DFT results

* hexagonal Mg₂NaB₂ in P6₃/mmc, no. 194: r²SCAN modulus of elasticity in shear 31 GPa, Young's modulus 79 GPa